Calculated properties

K2InCl3 (Pmmn) | r2SCAN+rVV10 | energy above hull (E_hull): 48 meV/atom | energy of cohesion: 3.24 eV/atom | theoretical density: 2.73 g/cm^3
W2RhIr9 (P4/mmm), 193Ir Mössbauer spectrum | r2SCAN meta-GGA | mean IS (vs. metallic Ir): 0.36 mm/s
BaSrPt2As2 (P-3m1) | r2SCAN+rVV10 | plasma energy ħω_p: 4.62 eV | root-mean-square Fermi velocity: 5.18 ×10⁵ m/s | figure of merit ρ_0λ: 15.2 ×10⁻¹⁶ Ω m² | minimum plasma frequency: 1.35 eV | largest principal value of ω_p: 5.58 eV | ρλ along the most favorable axis: 11.0 ×10⁻¹⁶ Ω m²
CuGaTeSe (R3m) | r2SCAN+rVV10 | C11: 84.8 GPa | C12: 62.0 GPa | C13: 37.3 GPa | C33: 108 GPa | C44: 23.6 GPa | C14: -7.2 GPa
Mg8Sn3Ge (Pm-3m) | r2SCAN meta-GGA | atomic volume: 24.7 Å³ per atom
CsKTl2Te2 (P-3m1) | HSE06 hybrid DFT | calculated minimum direct energy gap: 2.28 eV | calculated band gap with SOC: 1.28 eV | calculated smallest direct gap including spin–orbit coupling (SOC): 1.69 eV
Ca6As2PS (P21/c) | r2SCAN+rVV10 | principal EFG component V_zz at the S site: -2.28 ×10²¹ V/m² | asymmetry parameter of the electric field gradient at S: 0.74 | S quadrupolar coupling constant C_Q (absolute value): 3.83 MHz | position of the highest-frequency peak in the sulfur NQR spectrum: 2.08 MHz
C14H18Br2N2O2 (P21/c) | r2SCAN+rVV10 | N quadrupolar coupling constant C_Q (absolute value): 3.43 MHz | position of the highest-frequency peak in the nitrogen NQR spectrum: 2.88 MHz | principal EFG component V_zz at the Br site: 69.9 ×10²¹ V/m² | asymmetry parameter of the electric field gradient at Br: 0.04 | Br quadrupolar coupling constant C_Q (absolute value): 522 MHz | position of the highest-frequency peak in the bromine NQR spectrum: 261 MHz
Ho5PdBi2 (Pnma) | r2SCAN+rVV10 | NN Ho–Pd separation: 2.81 Å | NN Ho–Bi separation: 3.13 Å
RbDy2CuS4 (Cmcm) | HSE06 hybrid DFT (remark: 4f levels left out) | calculated minimum direct energy gap: 2.11 eV
Hf2IrAl3 (P63/mmc) | r2SCAN meta-GGA | magnetic polarization J: 0.14 T | electron spin polarisation at ε_F: 21 %
Fe2ScSnO6 (P1) | r2SCAN+U | principal EFG component V_zz at the Sc site: -1.21 ×10²¹ V/m² | asymmetry parameter of the electric field gradient at Sc: 0.46 | Sc quadrupolar coupling constant C_Q (absolute value): 6.44 MHz | position of the highest-frequency peak in the scandium NQR spectrum: 1.35 MHz | principal EFG component V_zz at the Sn site: 3.75 ×10²¹ V/m² | asymmetry parameter of the electric field gradient at Sn: 0.31
Ni5Zn4In (P4/mmm) | r2SCAN meta-GGA | per-atom electron population of the occupied In(5p) states: 2.6 | centre of gravity of the occupied In 5p states with respect to the Fermi energy: -4.29 eV
TiTaRhPt (I-4m2) | r2SCAN meta-GGA | λ_dip (reflectance): 650 nm | R_min at the reflectivity dip: 54 %
YPt7Bi2P2 (I4/mmm) | r2SCAN meta-GGA | ΔH_f: -0.70 eV/atom
Sr2AlOsO6 (Fm-3m) | r2SCAN + SOC | anisotropy constant K: 4.76 MJ/m³ | magnetic anisotropy energy (MAE): 3.4 meV per magnetic atom